{"formula": "LaCo3Si2 (lanthanum cobalt silicide)", "sg": "Imma", "case": "(211) face, without spin polarization", "xc": "r2SCAN", "work function [eV]": 3.91}
{"formula": "La4Ge7 (lanthanum germanide)", "sg": "C2221", "case": "(012) face", "xc": "r2SCAN", "work function [eV]": 3.65}
{"formula": "Y5ZrN6", "sg": "C2/m", "case": "(131) surface", "xc": "r2SCAN", "work function [eV]": 1.88}
{"formula": "Sc2Ni6Ge (scandium nickel germanide)", "sg": "C2/m", "case": "(11-2) face, without spin polarization", "xc": "r2SCAN", "work function [eV]": 4.33}
{"formula": "Y2ZnSe (yttrium zinc selenide)", "sg": "Cmcm", "case": "(010) face", "xc": "r2SCAN", "work function [eV]": 3.18}
{"formula": "Nb3Mo7", "sg": "C2/m", "case": "(310) surface", "xc": "r²SCAN+rVV10", "work function [eV]": 4.33}
{"formula": "Mn2Pd5Au5", "sg": "C2/m", "case": "(10-1) surface", "xc": "r²SCAN+rVV10", "work function [eV]": 4.73}
{"formula": "AcHf2N3 (actinium hafnium nitride)", "sg": "P-3m1", "case": "(0001) face", "xc": "r2SCAN", "work function [eV]": 3.09}
{"formula": "TiWC2 (titanium tungsten carbide)", "sg": "R-3m", "case": "(10-14) face", "xc": "r2SCAN", "work function [eV]": 3.78}
{"formula": "Mn2Ni", "sg": "Pnma", "case": "(100) surface", "xc": "r2SCAN", "work function [eV]": 4.10}
{"formula": "Zr2Co3Si5", "sg": "Ibam", "case": "(010) surface", "xc": "r2SCAN", "work function [eV]": 4.23}
{"formula": "Cu-Al compound Cu5Al", "sg": "P-62m", "case": "(10-10) face", "xc": "r2SCAN", "work function [eV]": 4.38}